Calculated properties

diamond (C), Ti substitutional, charge +1, spin 1/2, about C1 symmetry, nucleus: C with 4 C at 1.52 to 1.55 Å, 3.91 Å from the atom with the most spin by r2SCAN on HSE06 geometries (remark: in a test radical the isotropic part was over 25% off the all-electron value) → A_iso(¹³C) 3.52 MHz, dipolar part of the ¹³C hyperfine interaction, (A∥ − A_iso)/2 2.47 MHz
3C-SiC (F-43m, #216), Si interstitial, 3C polytype, charge +2, spin 1, about C3v symmetry, nucleus: C with 5 Si at 1.83 to 2.01 Å, 1.83 Å from the atom with the most spin, mean of 3 alike by PBEsol on HSE06 geometries (remark: the ground state is unsure; the cell is far too small for this state) → A_iso(¹³C) 23.9 MHz, dipolar part of the ¹³C hyperfine interaction, (A∥ − A_iso)/2 0.04 MHz, N↑ − N↓ in the atom's Voronoi cell 0.017 electrons